We ran r2SCAN with HSE06 band edges on Ir on C's site in C (Fd-3m) (in the growth that favours it most) and found that its formation energy for EF in the middle of the band gap is 10.90 eV.
We ran r2SCAN with HSE06 band edges on a thulium substitutional on potassium in TiK2O3 (Cmcm, orthorhombic) (remark: further charges may be stable; 4f levels left out) and found that its donor level (0/+) below Ec is 0.62 eV.
When Ba3PtN (No. 11) is calculated with r2SCAN+rVV10, the energy above the hull (EAH) is 119 meV atom⁻¹, the cohesive energy Ec is 4.12 eV atom⁻¹, the DOS at the Fermi level is 0.13 per eV per atom, the unenhanced Sommerfeld coefficient γ is 1.55 mJ/(mol K²) and the crystal density is 5.62 g/cm3.
We ran r2SCAN+rVV10 on Cd2Zn2TeSe3 (C2) and found that its rms displacement of Cd along the a axis at 298 K is 0.140 angstrom, its RMS atomic displacement (Cd, b axis, 298 K) is 0.135 angstrom, its √⟨u_c²⟩ of Cd at 298 K is 0.135 angstrom, its rms displacement of Zn along the a axis at 298 K is 0.124 angstrom, its RMS atomic displacement (Zn, b axis, 298 K) is 0.127 angstrom and its √⟨u_c²⟩ of Zn at 298 K is 0.127 angstrom.
We ran r2SCAN with spin–orbit coupling on LaNiRuP2 (No. 119) and found that its La orbital magnetic moment (spin quantization axis along c) is -0.009 μB and its Ni orbital magnetic moment (spin quantization axis along c) is 0.007 μB.
We ran HSE06 with spin–orbit coupling on electron transport in zinc sulfide (ZnS) (No. 186) and found that its maximum S²σ/τ at 600 K is 4.8 ×10¹⁰ W/(m K² s) and its maximum S²σ/τ at 900 K is 8.3 ×10¹⁰ W/(m K² s).
When a V_O center in ferroelectric barium aluminate (site 6c at 0.18 0.68 0.74) is calculated with r2SCAN with HSE06 band edges (remark: further charges may be stable), the E_ZPL (hole capture, initial charge +1) is 3.08 eV, the lattice relaxation energy for hole capture by the +1 charge state is 1.88 eV, the ⟨ħω⟩ (h⁺ capture, initial q = +1) is 51 meV, the Huang–Rhys factor (lower bound) for hole capture in the +1 charge state is 37.1, the classical activation energy for non-radiative capture of a hole by the defect with charge +1 is 0.19 eV and the free-to-bound emission peak (radiative hole capture, initial q = +1) is 1.19 eV.
We ran r2SCAN with spin–orbit coupling on Rb2MnI2Cl4 (No. 139) and found that its magneto-crystalline anisotropy energy density K_MCA is 0.57 MJ/m³ and its magnetic anisotropy energy (MAE) is 0.98 meV per magnetic atom.
When amorphous Ga29S71 is calculated with r2SCAN, the zero-frequency dielectric constant is 8.269.
When NbFeIrGa (No. 216) is calculated with r2SCAN with spin–orbit coupling, the Fe orbital magnetic moment (spin quantization axis along c) is 0.043 μB, the Ir orbital magnetic moment (spin quantization axis along c) is 0.026 μB, the orbital moment of Fe for a-axis magnetisation is 0.032 μB and the orbital moment of Ir for a-axis magnetisation is 0.006 μB.
We ran r2SCAN+rVV10 on the 193Ir Mössbauer parameters of MgIrBr6 (No. 12) and found that its ΔEQ(Ir) is -4.09 mm/s, its principal component of the electric field gradient at the iridium site is -26.3 ×10²¹ V/m² and its quadrupole asymmetry parameter for iridium is 0.24.
When La2NiRhSn4 (No. 38) is calculated with r2SCAN, the 44 component of the elastic stiffness tensor in Voigt notation is 19.4 GPa.
When HfPdPt2 (P4/mmm) is calculated with r2SCAN, the principal component of the electric field gradient at the hafnium site is -4.40 ×10²¹ V/m², the magnitude of the Hf quadrupole coupling constant is 358 MHz and the highest pure quadrupole resonance frequency of hafnium is 76.8 MHz.
When Ca2MnAlSe5 (No. 36) is calculated with r2SCAN, the one-dimensional r.m.s. amplitude of vibration of calcium atoms at 298 K is 0.123 angstrom, the one-dimensional r.m.s. amplitude of vibration of manganese atoms at 298 K is 0.117 angstrom, the one-dimensional r.m.s. amplitude of vibration of aluminum atoms at 298 K is 0.110 angstrom and the one-dimensional r.m.s. amplitude of vibration of selenium atoms at 298 K is 0.116 angstrom.
We ran r2SCAN+rVV10 on trigonal GeO2(10-10)/orthorhombic LaInO3(110) and found that its interface separation energy is 1.91 J/m² and its interface dipole is 1.67 eV.
We ran r2SCAN on CaAuIn (No. 62) and found that its magnitude of the Au quadrupole coupling constant is 294 MHz and its highest pure quadrupole resonance frequency of gold is 147 MHz.